First-principles data

| Crystal | System | Functional | Remark | Result |
|---|---|---|---|---|
| vitreous AlN | one Kr atom, transition state at a single cell's bottleneck: centre to nearest atom of the empty glass 0.98 Å, shortest guest–glass separation Kr···Al 2.46 Å | r2SCAN+rVV10 | a learned potential made the glass; bonds of the glass change; a lower path may be missing | highest harmonic vibrational wavenumber of the guest in the rigid glass 240 cm-1; 2nd highest harmonic frequency from the guest-only partial Hessian 140 cm-1 |
| amorphous silicon oxycarbide with 9% C and no H (modelled as Si42C10O64) | one Ar atom, at one cell's bottleneck, in a ring of 7 Si and 7 O atoms, centred 2.26 Å from the nearest atom of the undisturbed glass, closest contact Ar to O 2.60 Å, at the transition state | r2SCAN+rVV10 | the glass is a bond-switching model | highest harmonic vibrational wavenumber of the guest in the rigid glass 250 cm-1; 2nd highest harmonic frequency from the guest-only partial Hessian 170 cm-1 |
| a-SiCN:H with 21 at.% H (modeled as Si₄₆N₃₂C₂₆H₂₈) | one H2O molecule, static geometry at the minimum-energy site of one simulation cell, centre 1.9 Å from the closest atom of the guest-free glass, closest contact H···H = 1.59 Å | r2SCAN+rVV10 | the glass is a bond-switching model; for the intact gas, which may also react with the glass | 7th largest harmonic wavenumber of the guest species with the host immobilized 180 cm-1; 8th largest harmonic wavenumber of the guest species with the host immobilized 150 cm-1; 9th largest harmonic wavenumber of the guest species with the host immobilized 110 cm-1 |
| amorphous SiO2 of low density | one CO2 molecule, at one cell's bottleneck, in a ring of 12 Si and 12 O atoms, centred 2.91 Å from the nearest atom of the undisturbed glass, closest contact O to O 2.93 Å, at the transition state | r2SCAN+rVV10 | the glass is a bond-switching model; one of the path's saddles is unconfirmed, so the barrier may be too low; the top is approximate, as no saddle converged | 7th largest harmonic wavenumber of the guest species with the host immobilized 60 cm-1; 8th largest harmonic wavenumber of the guest species with the host immobilized 50 cm-1 |
| amorphous SiO2 with one OH group to six Si (modelled as Si36O75H6) | one CH4 molecule, at one cell's bottleneck, in a ring of 10 Si and 10 O atoms, centred 0.72 Å from the nearest atom of the undisturbed glass, closest contact H to H 1.77 Å, at the transition state | r2SCAN+rVV10 | the glass is a bond-switching model | highest harmonic vibrational wavenumber of the guest in the rigid glass 3240 cm-1; 2nd highest harmonic frequency from the guest-only partial Hessian 3230 cm-1; rigid-host harmonic frequency ω of guest mode 3 (in descending order of frequency) 3190 cm-1; 4th largest harmonic wavenumber of the guest species with the host immobilized 3070 cm-1; 5th largest harmonic wavenumber of the guest species with the host immobilized 1610 cm-1; 6th largest harmonic wavenumber of the guest species with the host immobilized 1560 cm-1 |
| fluorinated silicate glass (SiOF) containing 7 at.% F (Si₃₆F₈O₆₈ cell) | one HF molecule, most stable site in a single supercell, center 2.51 Å from the nearest unperturbed host atom, shortest guest–host distance d(H–F) = 1.76 Å, static | r2SCAN+rVV10 | the glass is a bond-switching model | highest harmonic vibrational wavenumber of the guest in the rigid glass 3840 cm-1; 2nd highest harmonic frequency from the guest-only partial Hessian 520 cm-1; rigid-host harmonic frequency ω of guest mode 3 (in descending order of frequency) 470 cm-1; 4th largest harmonic wavenumber of the guest species with the host immobilized 200 cm-1; 5th largest harmonic wavenumber of the guest species with the host immobilized 110 cm-1; 6th largest harmonic wavenumber of the guest species with the host immobilized 70 cm-1 |
| vitreous HfO₂ | one Ne atom, most stable site in a single supercell, center 2.07 Å from the nearest unperturbed host atom, shortest guest–host distance d(Ne–O) = 2.30 Å, static | r2SCAN+rVV10 | a learned potential made the glass | highest harmonic vibrational wavenumber of the guest in the rigid glass 320 cm-1; 2nd highest harmonic frequency from the guest-only partial Hessian 210 cm-1; rigid-host harmonic frequency ω of guest mode 3 (in descending order of frequency) 110 cm-1 |
| a-SiOCN (11 at.% H, Si₄₀O₄₀N₁₈C₁₀H₁₄ supercell) | one CO2 molecule, most stable site in a single supercell, center 2.66 Å from the nearest unperturbed host atom, shortest guest–host distance d(O–H) = 2.09 Å, static | r2SCAN+rVV10 | the glass is a bond-switching model; for the intact gas, which may also react with the glass | 7th largest harmonic wavenumber of the guest species with the host immobilized 100 cm-1; 8th largest harmonic wavenumber of the guest species with the host immobilized 60 cm-1; 9th largest harmonic wavenumber of the guest species with the host immobilized 40 cm-1 |
| amorphous SiC:H dielectric whose H atomic fraction is 42% (represented by Si₄₀C₄₄H₆₀) | one HCl molecule, bottleneck of one cell, centre to nearest atom in the undisturbed glass: 1.55 Å, closest contact: H–H 1.39 Å, transition state | r2SCAN+rVV10 | the glass is a bond-switching model; for the intact gas, which may also react with the glass | highest harmonic vibrational wavenumber of the guest in the rigid glass 2370 cm-1; 2nd highest harmonic frequency from the guest-only partial Hessian 560 cm-1; rigid-host harmonic frequency ω of guest mode 3 (in descending order of frequency) 480 cm-1; 4th largest harmonic wavenumber of the guest species with the host immobilized 280 cm-1; 5th largest harmonic wavenumber of the guest species with the host immobilized 190 cm-1 |
| amorphous Si2N2O | one He atom, at one cell's lowest site, centred 2.58 Å from the nearest atom of the undisturbed glass, closest contact He to O 2.60 Å, at rest | r2SCAN+rVV10 | a learned potential made the glass | highest harmonic vibrational wavenumber of the guest in the rigid glass 250 cm-1; 2nd highest harmonic frequency from the guest-only partial Hessian 200 cm-1; rigid-host harmonic frequency ω of guest mode 3 (in descending order of frequency) 150 cm-1 |
| low-k organosilicate glass (SiCOH) with a 1:3 CH3:Si ratio (Si₃₀C₁₀O₅₅H₃₀ supercell) | one HCl molecule, most stable site in a single supercell, center 2.85 Å from the nearest unperturbed host atom, shortest guest–host distance d(H–O) = 1.98 Å, static | r2SCAN+rVV10 | the glass is a bond-switching model | highest harmonic vibrational wavenumber of the guest in the rigid glass 2740 cm-1; 2nd highest harmonic frequency from the guest-only partial Hessian 430 cm-1; rigid-host harmonic frequency ω of guest mode 3 (in descending order of frequency) 330 cm-1; 4th largest harmonic wavenumber of the guest species with the host immobilized 90 cm-1; 5th largest harmonic wavenumber of the guest species with the host immobilized 40 cm-1 |
| organosilicate glass (SiCOH) with CH2 as a quarter of its bridges (modelled as Si32C16O48H32) | one NH3 molecule, at one cell's bottleneck, centred 1.67 Å from the nearest atom of the undisturbed glass, closest contact H to O 2.08 Å, at the transition state | r2SCAN+rVV10 | the glass is a bond-switching model | highest harmonic vibrational wavenumber of the guest in the rigid glass 3620 cm-1; 2nd highest harmonic frequency from the guest-only partial Hessian 3540 cm-1; rigid-host harmonic frequency ω of guest mode 3 (in descending order of frequency) 3450 cm-1; 4th largest harmonic wavenumber of the guest species with the host immobilized 1660 cm-1; 5th largest harmonic wavenumber of the guest species with the host immobilized 1640 cm-1; 6th largest harmonic wavenumber of the guest species with the host immobilized 1130 cm-1 |